DFT results

| compound | space group | method | remark | result |
|---|---|---|---|---|
| hexagonal NiSiZr | P-62m, No. 189 | r²SCAN | - | V/N 15 A^3/atom |
| tetragonal InLiO2 | I-42d, No. 122 | GGA-PBEsol | without LO-TO splitting | highest Γ-point phonon frequency 593 1/cm |